When ordered GaSe₀.₇₅S₀.₂₅ in P6₃mc, No. 186 is calculated with G₀W₀@r2SCAN, the onset energy of fast electron-initiated impact ionization (G0W0) is 5.9 eV, the calculated G0W0 band gap used for the impact ionization rates is 2.37 eV, the G0W0 onset of fast hole-initiated impact ionisation is 5.8 eV and the G0W0 quasiparticle lifetime of electrons 15 eV above the conduction band minimum is 0.55 fs.
We ran G₀W₀@r2SCAN on Bi₁₂RuO₂₀ in I23, No. 197 and found that its onset energy of fast electron-initiated impact ionization (G0W0) is 5.33 eV, its calculated G0W0 band gap used for the impact ionization rates is 1.70 eV, its G0W0 onset of fast hole-initiated impact ionisation is 5.1 eV and its G0W0 quasiparticle lifetime of electrons 15 eV above the conduction band minimum is 0.78 fs.
We ran G₀W₀@r2SCAN on K₂Sn₂S₃ in I2₁3, No. 199 and found that its onset energy of fast electron-initiated impact ionization (G0W0) is 5.04 eV, its calculated G0W0 band gap used for the impact ionization rates is 2.04 eV, its G0W0 onset of fast hole-initiated impact ionisation is 4.8 eV and its G0W0 quasiparticle lifetime of electrons 15 eV above the conduction band minimum is 0.51 fs.
When AsSeS in C2/m is calculated with G₀W₀@r2SCAN, the onset energy of fast electron-initiated impact ionization (G0W0) is 4.12 eV, the calculated G0W0 band gap used for the impact ionization rates is 0.71 eV, the G0W0 onset of fast hole-initiated impact ionisation is 3.3 eV and the G0W0 quasiparticle lifetime of electrons 15 eV above the conduction band minimum is 0.51 fs.
We ran G₀W₀@r2SCAN on ScIn₃S₆ in R3, No. 146 and found that its onset energy of fast electron-initiated impact ionization (G0W0) is 5.04 eV, its calculated G0W0 band gap used for the impact ionization rates is 2.46 eV, its G0W0 onset of fast hole-initiated impact ionisation is 3.6 eV and its G0W0 quasiparticle lifetime of electrons 15 eV above the conduction band minimum is 0.54 fs.
We ran G₀W₀@r2SCAN on ordered InTe₀.₅Se₀.₅ in R3m, No. 160 and found that its onset energy of fast electron-initiated impact ionization (G0W0) is 5.05 eV, its calculated G0W0 band gap used for the impact ionization rates is 1.04 eV, its G0W0 onset of fast hole-initiated impact ionisation is 4.3 eV and its G0W0 quasiparticle lifetime of electrons 15 eV above the conduction band minimum is 0.51 fs.
We ran G₀W₀@r2SCAN on CaO and found that its onset energy of fast electron-initiated impact ionization (G0W0) is 10.72 eV, its calculated G0W0 band gap used for the impact ionization rates is 6.45 eV, its G0W0 onset of fast hole-initiated impact ionisation is 15.4 eV and its G0W0 quasiparticle lifetime of electrons 15 eV above the conduction band minimum is 1.20 fs. As measured, CaO (Fm-3m) has a band gap of 6.9 eV (direct, from optical data).
When Te2O5 in P21 is calculated with G₀W₀@r2SCAN, the onset energy of fast electron-initiated impact ionization (G0W0) is 7.56 eV, the calculated G0W0 band gap used for the impact ionization rates is 3.89 eV, the G0W0 onset of fast hole-initiated impact ionisation is 6.0 eV and the G0W0 quasiparticle lifetime of electrons 15 eV above the conduction band minimum is 1.84 fs.
When MgIn₂Se₂S₂ in R3̄m, No. 166 is calculated with G₀W₀@r2SCAN, the onset energy of fast electron-initiated impact ionization (G0W0) is 7.66 eV, the calculated G0W0 band gap used for the impact ionization rates is 2.57 eV and the G0W0 quasiparticle lifetime of electrons 15 eV above the conduction band minimum is 0.69 fs.
When In₂GeTe in I4̄2d, No. 122 is calculated with G₀W₀@r2SCAN, the onset energy of fast electron-initiated impact ionization (G0W0) is 4.74 eV, the calculated G0W0 band gap used for the impact ionization rates is 0.44 eV, the G0W0 onset of fast hole-initiated impact ionisation is 3.5 eV and the G0W0 quasiparticle lifetime of electrons 15 eV above the conduction band minimum is 0.47 fs.
We ran G₀W₀@r2SCAN on CsCl3 in Pnma and found that its onset energy of fast electron-initiated impact ionization (G0W0) is 11.8 eV, its calculated G0W0 band gap used for the impact ionization rates is 6.05 eV, its G0W0 onset of fast hole-initiated impact ionisation is 12.5 eV and its G0W0 quasiparticle lifetime of electrons 15 eV above the conduction band minimum is 2.79 fs.
When ZrSnF₆ in Cmme, No. 67 is calculated with G₀W₀@r2SCAN, the onset energy of fast electron-initiated impact ionization (G0W0) is 8.73 eV, the calculated G0W0 band gap used for the impact ionization rates is 7.02 eV, the G0W0 onset of fast hole-initiated impact ionisation is 20.2 eV and the G0W0 quasiparticle lifetime of electrons 15 eV above the conduction band minimum is 1.52 fs.
When Bi2TiO5 in Cmc21 is calculated with G₀W₀@r2SCAN, the onset energy of fast electron-initiated impact ionization (G0W0) is 7.63 eV, the calculated G0W0 band gap used for the impact ionization rates is 4.27 eV, the G0W0 onset of fast hole-initiated impact ionisation is 7.3 eV and the G0W0 quasiparticle lifetime of electrons 15 eV above the conduction band minimum is 0.87 fs.
We ran G₀W₀@r2SCAN on Zn4Te3Se in R3m and found that its onset energy of fast electron-initiated impact ionization (G0W0) is 7 eV, its calculated G0W0 band gap used for the impact ionization rates is 1.84 eV, its G0W0 onset of fast hole-initiated impact ionisation is 11.0 eV and its G0W0 quasiparticle lifetime of electrons 15 eV above the conduction band minimum is 0.62 fs.
When RaAs8 in P-1 is calculated with G₀W₀@r2SCAN, the onset energy of fast electron-initiated impact ionization (G0W0) is 3.97 eV, the calculated G0W0 band gap used for the impact ionization rates is 1.17 eV, the G0W0 onset of fast hole-initiated impact ionisation is 3.7 eV and the G0W0 quasiparticle lifetime of electrons 15 eV above the conduction band minimum is 0.48 fs.